DFT results

DFT-PBEsol gives a neutral O-site vacancy (site 1 of 9) in alumina [#6] (30 atoms/cell) a calculated largest E<sub>g</sub> near the Fermi energy of 2.940 eV and a calculated energy separation between the highest filled and lowest empty states of 2.940 eV. Experiment gives undoped Al2O3 (sapphire, R-3c) a band gap of 8.86 eV (perpendicular orientation).